Computed values

| Formula | Space group | System | Theory | Result |
|---|---|---|---|---|
| cubic NaLiAgP | F-43m | - | PET-MAD-S 1.6 (machine-learned potential) | wavenumber of the lowest-lying optical phonon at the Brillouin zone centre (negative if imaginary) 118.5 cm-1 |
| rhombohedral KInCl3 | R3 | +1% biaxial strain in the (0001) plane, other dimensions held | PBEsol | wavenumber of the lowest-lying optical phonon at the Brillouin zone centre (negative if imaginary) 52.29 cm-1; relative permittivity εr (electronic contribution, averaged over directions) 3.449; static refractive index n(0) averaged over directions 1.857 |